First-principles data

1. Mn2PtSe6 (C2/m): r2SCAN+rVV10 nearest neighbours (Mn–Se) 2.48 Å, nearest neighbours (Pt–Se) 2.50 Å
2. Ga2GeBr6Cl2 (P-3): r2SCAN+rVV10 shifted to the HSE06 gap refractive index at long wavelengths 1.97, electronic permittivity 3.89, refractive index at 589 nm 2.06, birefringence at long wavelengths 0.028, birefringence at 589 nm 0.033, Abbe number 15
3. IrBe2 (Cmcm), 193Ir Mössbauer spectrum: r²SCAN isomer shift against Ir metal (Ir) 0.45 mm/s
4. La2NbIr4Ge3 (P-4m2): r²SCAN unscreened plasma energy of free electrons 2.26 eV, least unscreened plasma energy over polarisations 1.35 eV, lowest plasmon 15.45 eV, sunlight absorbed by an opaque piece 51 %, daylight through a 10 nm film 26 %, width of hyperbolic range 0.00 eV